Calculated properties

compound, space group, case, theory, result
AlN (aluminum nitride), -, positive charge carriers (holes), r2SCAN + SOC, maximum PF/τ at 300 K 7.5 ×10¹⁰ W/(m K² s); maximum PF/τ at 600 K 26 ×10¹⁰ W/(m K² s); maximum PF/τ at 900 K 56 ×10¹⁰ W/(m K² s)
CuHg2BS4, I-4, -, DFT (r2SCAN), average phonon frequency of the Cu atoms 114 cm-1; average phonon frequency of the Hg atoms 57 cm-1; average phonon frequency of the B atoms 541 cm-1; average phonon frequency of the S atoms 276 cm-1